DFT results

LiCrGe2O6 (space group #15) by r2SCAN+U => effective mass mn* for electrons 5° away from the a axis 1.4 mₑ, electron effective mass along b 2.0 mₑ, effective electron mass at 5° to the ab-plane normal 5.8 mₑ
Zr8Pt3Ag (space group #123) by r²SCAN => volume per atom 20 A^3/atom
Ta2RhB2 (space group #127) by r²SCAN => ε″ (interband, 3 eV) 20, ε″ (interband, 5 eV) 13
Sc6CuZn3 (space group #11) by r²SCAN => ħω_p 1.59 eV, vF,rms 1.51 ×10⁵ m/s, bulk resistivity × electron mean free path 32.6 ×10⁻¹⁶ Ω m², minimum unscreened plasma frequency 1.47 eV, ωp,max 1.67 eV, ρ × λ (best axis) 30.3 ×10⁻¹⁶ Ω m²